Calculated properties

| formula | system | theory | remark | result |
|---|---|---|---|---|
| Al vacancy near the interface of SiO₂ on the polar faces of Al₀.₂₅Ga₀.₇₅N | 3.1 Å into the Al0.25Ga0.75N from interface 1, the metal face, (0001), of Al0.25Ga0.75N against SiO2, at a site bonded to 4 N | TASK | one site in one model; a metastable level in HSE06; the defect moves or rebonds away from this site; a broken-symmetry spin state; the same calculation in HSE06 missed its lab check | ε(+2/+1) − E_VBM, Al₀.₂₅Ga₀.₇₅N 0.10 eV |
| Ge at the site of an aluminum dangling bond with three N neighbours, near the interface of Si₃N₄ grown on the polar faces of Al₀.₂₅Ga₀.₇₅N | 0.7 Å into the Al0.25Ga0.75N from interface 1, the metal face, (0001), of Al0.25Ga0.75N against Si3N4 | DFT-r2SCAN | one site in one model; one charge is only metastable; the same calculation in HSE06 missed its lab check | ε(0/-1) − E_VBM, Al₀.₂₅Ga₀.₇₅N 3.71 eV |